According to r2SCAN, dolomite-type SrMg(CO3)2 has a density of 3.36 g/cm³, an energy above competing phases of 10 meV/atom and a cohesive energy of 5.91 eV/atom. According to r2SCAN, rhombohedral Bi2Te3 in R-3m has a density of 7.28 g/cm³, an energy above competing phases of -64 meV/atom and a cohesive energy of 2.55 eV/atom. In the lab, Bi2Te3 (R-3m) shows a density of 7.857 g/cm³ (tellurobismuthite, calculated from X-ray cell) and a cohesive energy of 2.34 eV per atom (heats of formation).